Simulation summary

| crystal | case | theory | remark | shortest interfacial N–Mo bond, adsorbate N to surface Mo [angstrom] | d_N–N of the adsorbed species [angstrom] | N–O bond length in the adsorbate [angstrom] |
|---|---|---|---|---|---|---|
| N2O(ads) on N(CH3)2-precovered Mo(110) with a N(CH3)2 areal density of 4.5 × 10^14 cm⁻² | 1.12 nm² of surface per periodic cell | rev-vdW-DF2 | an adsorbed state may be short-lived; it may split as it lands | 2.06 | 1.43 | 1.26 |